DFT results

TiOS in I4/m, (100) surface; r2SCAN+rVV10; surface energy γ 0.48 J/m²